Q: What does harmonic transition-state theory on optB88-vdW//rev-vdW-DF2 give for the reaction Rh(MeCp)* + O* → Rh* + cyclo[C(CH3)(O)CHCHCHCH]* on Rh(211) (remark: the same calculation in rev-vdW-DF2 missed its lab check on barriers; an adsorbate's ring lies on the surface, and has nearly left its metal; the saddle is only one stage's, and another may be higher; a much lower path may exist; DFT didn't follow the whole path)?
A: The log10 of the forward rate constant in s⁻¹ (200 °C, per site at unit coverages) is -9.5, the log10 of the forward rate constant in s⁻¹ (300 °C, per site at unit coverages) is -5.6 and the log10 of the forward rate constant in s⁻¹ (400 °C, per site at unit coverages) is -2.8.

Q: What does harmonic transition-state theory on r²SCAN+rVV10//rev-vdW-DF2 give for the reaction Mo(PhEt)2* → Mo(cyclo[C(CHCH3)CHCHCHCHCH])(PhEt)* + H* on Mo(110) precovered with 9.1 H per nm² (1.75 nm² cell, PhEt: ethylbenzene) (remark: the same calculation in rev-vdW-DF2 missed its lab check on clean surfaces' barriers; may be too fast, as any rise to the separated fragments isn't counted)?
A: The log10 of the forward rate constant in s⁻¹ (200 °C) is 11.2, the log10 of the forward rate constant in s⁻¹ (300 °C) is 11.6 and the log10 of the forward rate constant in s⁻¹ (400 °C) is 11.9.

Q: What does harmonic transition-state theory on r²SCAN+rVV10//rev-vdW-DF2 give for the reaction EtCpH* → (EtCp)* + H* on Ir(100) (EtCpH: 1-ethylcyclopentadiene) (remark: the same calculation in rev-vdW-DF2 missed its lab check on barriers)?
A: The log10 of the forward rate constant in s⁻¹ (200 °C) is 11.6, the log10 of the forward rate constant in s⁻¹ (300 °C) is 12.0, the log10 of the forward rate constant in s⁻¹ (400 °C) is 12.2, the log10 of the backward rate constant in s⁻¹ (300 °C, per site at unit coverages) is 2.9 and the log10 of the reaction probability per collision from the gas (300 °C) is 0.0.

Q: What does harmonic transition-state theory on rev-vdW-DF2 give for the reaction Ru(CH2CHCH2)2(cod)* → Ru(CH2CHCH2)(CH2CCH2)(cod)* + H* on Ru(0001) precovered with 7.5 O per nm² (1.59 nm² cell, cod: 1,5-cyclooctadiene) (remark: this method missed its lab check on clean surfaces' barriers; may be too fast, as any rise to the separated fragments isn't counted)?
A: The log10 of the forward rate constant in s⁻¹ (200 °C) is 3.7, the log10 of the forward rate constant in s⁻¹ (300 °C) is 5.3 and the log10 of the forward rate constant in s⁻¹ (400 °C) is 6.4.

Task: estimate the harmonic transition-state theory on optB88-vdW//rev-vdW-DF2 result for the splitting of an acac ligand from adsorbed Cu(acac)2, giving adsorbed Cu(acac) and co-adsorbed acac, on the Al-terminated (001) surface of θ-CuAl2 precovered with 2.7 C2H5 per square nanometre (1.83 nm² cell, acac: acetylacetonate) (remark: the same calculation in rev-vdW-DF2 missed its lab check on clean surfaces' barriers; the surface itself rearranges; it may split as it lands; the saddle has no imaginary mode on a rigid slab; an earlier saddle may be higher; may be too fast, as any rise to the separated fragments isn't counted).
Answer: log10 of the forward rate constant in s⁻¹ (200 °C) 6.9, log10 of the forward rate constant in s⁻¹ (300 °C) 7.9 and log10 of the forward rate constant in s⁻¹ (400 °C) 8.6

Task: estimate the harmonic transition-state theory on r²SCAN+rVV10//rev-vdW-DF2 result for the elementary step Co(Me-amd)(ads) → Co(ads) + Me-amd(ads) on Co/Si-terminated CoSi2(110) (Me-amd: N,N'-dimethylacetamidinate) (remark: the same calculation in rev-vdW-DF2 missed its lab check on barriers).
Answer: log10 of the forward rate constant in s⁻¹ (200 °C) 7.8, log10 of the forward rate constant in s⁻¹ (300 °C) 8.6, log10 of the forward rate constant in s⁻¹ (400 °C) 9.2 and log10 of the backward rate constant in s⁻¹ (300 °C, per site at unit coverages) 4.5

Task: estimate the harmonic transition-state theory on r²SCAN+rVV10//rev-vdW-DF2 result for the reaction Ni(CH2CHCH2)(Cp)* → Ni(cyclo[CCHCHCHCH])(CH2CHCH2)* + H* on Al/Ni-terminated NiAl(110) precovered with 10.7 H per nm² (lateral cell area: 0.94 nm²) (remark: the same calculation in rev-vdW-DF2 missed its lab check on clean surfaces' barriers; may be too fast, as any rise to the separated fragments isn't counted).
Answer: log10 of the forward rate constant in s⁻¹ (200 °C) 1.4, log10 of the forward rate constant in s⁻¹ (300 °C) 3.3, log10 of the forward rate constant in s⁻¹ (400 °C) 4.6 and log10 of the reaction probability per collision from the gas (300 °C, if the layer doesn't block it) -8.5

Q: What does harmonic transition-state theory on rev-vdW-DF2 give for CHCCC* → CCCC* + H* on Al/Ru-terminated RuAl(110) (remark: this method missed its lab check on barriers)?
A: The log10 of the forward rate constant in s⁻¹ (200 °C) is 7.6, the log10 of the forward rate constant in s⁻¹ (300 °C) is 8.6, the log10 of the forward rate constant in s⁻¹ (400 °C) is 9.3 and the log10 of the backward rate constant in s⁻¹ (300 °C, per site at unit coverages) is 7.2.